| compound | space group | theory | calculated smallest direct gap [eV] |
|---|---|---|---|
| Cs2KGeBr5 | Cmc21 | r²SCAN+rVV10 | 2.21 |